We ran ωB97M-V//ωB97X-D3(BJ) on the gas-phase ion-pair formation e⁻ + InEt3 → InEt2⁺ + C2H5⁻ + e⁻ (remark: not checked against measurements) and found that its thermochemical threshold E_th(0 K) is 8.39 eV.

We ran ωB97M-V//ωB97X-D3(BJ) on gaseous (CH3)2NNH (remark: not checked against measurements; the ion is at best metastable) and found that its EA_ad is -0.06 eV.

We ran r2SCAN with semicore states on a Zn atom (bonded to 4 O at 1.88 to 2.07 Å) in low-density amorphous InGaZnO4 (5.24 g/cm³) (defect-free, melt-quenched sample 4) (remark: such values missed their lab check; a learned potential made the glass) and found that its ⁶⁷Zn quadrupolar coupling constant C_Q is -29.2 MHz.

When wz-GaN with Hf and compensating vacancies on 6.25% and 2.08% of the cation lattice sites, respectively (zero external stress, random alloy modelled by one Ga44Hf3N48 SQS, no domain walls) is calculated with r2SCAN+rVV10 (remark: this method missed its lab check), the d33 is 3.6 pm/V, the d31 is -1.6 pm/V, the d15 is -3.4 pm/V and the d33,f of a substrate-clamped film along the c axis is 2.64 pm/V.